Calculated properties

| compound | case | functional | remark | O 1s CLS vs. Mo-bonded O in gas-phase MoO2Cl2 [eV] |
|---|---|---|---|---|
| amorphous HfO2 surface with F at an areal density of 6.7 atoms/nm² | O atom (in ClMoO2; bonded to Mo, and to Hf of the surface; one of 2 alike) of reacted MoO2Cl2 (split into ClMoO2 (on Hf and O) and Cl (on Hf)), surface coverage 0.84 nm⁻² | PBEsol ΔSCF on r2SCAN+rVV10 geometries | not checked against measurements; one small patch, and a learned potential made the glass; the surface is metastable, as it has a lower form; other products may be lower | -1.29 |